DFT results

We ran DFT-HSE06 on Ag on Si's site in diamond cubic Si [Fd-3m] (charge +1) (remark: rough, as its electronic state depends on the k-points; rough, as an atom is too loosely held to be harmonic; the force constants are rough) and found that its Ag–Si bond-stretching force constant (4 nearest Si neighbours) is 3.9 eV/Å².